Computed values

We ran HSE06-D3(BJ)//r²SCAN+rVV10 with a ωB97M-V cluster correction on the etch step (*O)2SiF2 + HF(g) + HF(g) → (*O)SiF3 + *OH + HF(g) (HF breaking the Si-O back bond, with a second HF as the proton's relay; once the site has reacted with 1 HF) on α-cristobalite SiO2(101) with 4.9 NH2 per nm² (1.63 nm² cell) (remark: not checked against measurements; the surface is metastable, as it has a lower form) and found that its coadsorption energy E_coads of both reactant molecules (negative = bound) is -1.28 eV, its reaction energy from separated reactants to separated products is -0.20 eV and its relative energy of the adsorbed product state (separated reactants = 0) is -0.63 eV.